Computed values

formula; space group; case; measured; functional; remark; result
As2Se3; C2/m; -0.5% uniaxial strain along [010]; unstrained As2Se3 (phase not stated): smallest direct gap 2.2 eV (single crystal, optical absorption and photoconduction); PBE0; -; computed direct band gap 1.695 eV
AlInCu2OSe3; P1; -; -; MACE-MPA-0+D3(BJ) (machine-learned potential); -; compression modulus 62 GPa
VMoSe4; P-6m2; -; -; PBEsol+DMFT; -; "max. long-lived d moment (PM state) 0.598 Bohr magnetons; maximum equal-time d-shell moment 1.871 Bohr magnetons; quasiparticle mass enhancement 1.640"
Ga4N2AsSb; P3m1; -; -; MACE-MPA-0 (machine-learned potential); without LO-TO splitting; highest Γ-point phonon frequency 499 cm^-1